Simulation summary

At the r2SCAN meta-GGA level, the (001) surface of Pd6PbSn (P4/mmm) shows a γ_surf of 1.40 J/m^2.
At the r2SCAN meta-GGA level, the triclinic RuP₄ (111) surface shows a γ_surf of 1.24 J/m^2.